{"formula": "CaAu5Ga2", "sg": "Immm", "xc": "GGA-PBEsol", "V/N [Å³/atom]": 19}
{"formula": "Hf2TaMoSi2", "sg": "Pmc21", "xc": "GGA-PBEsol", "remark": "without LO-TO splitting", "highest Γ-point phonon frequency [cm^-1]": 417}
{"formula": "Fr2SnI4(1 0 0) slab", "sg": "I4/mmm", "case": "9.2 Å thick film", "xc": "HSE", "calculated electronic band gap [eV]": 1.8}
{"formula": "CrNiP", "sg": "Pnma", "xc": "GGA-PBEsol", "remark": "not the ground state", "V/N [Å³/atom]": 11}
{"formula": "ordered Hf0.6Ti0.4Se1.6Te0.4", "case": "substitutional Sb on the Se site (SbSe) (site 1 of 8) in a sheet, substitution level 1/16", "xc": "r2SCAN+D3(BJ)", "remark": "doubtful", "WF [eV]": 5.4}
{"formula": "ScSbO4", "sg": "P21/c", "xc": "M06-HF", "onset of the high-absorption region (α ≥ 10/μm) [eV]": 12.81, "reflectance at 589 nm [%]": 5.482, "n(589 nm)": 1.611, "k at 589 nm": 0.000, "n(193 nm)": 1.672, "k at 193 nm": 0.000}
{"formula": "TaNb2MoCo12", "sg": "I4mm", "case": "neutral Mo-on-Co antisite defect (MoCo) (site 3 of 4), pure-element reservoirs, 32-atom supercell", "xc": "r2SCAN+rVV10", "defect formation enthalpy ΔHf [eV]": 1.1}
{"formula": "HfTaGe(0 0 1) slab", "sg": "P4/nmm", "case": "22.2 Å thick film", "xc": "r²SCAN", "average nearest-neighbor distance [Å]": 2.740, "geometric slab thickness excluding atomic radii [Å]": 19.74, "shortest nearest-neighbor distance [Å]": 2.711}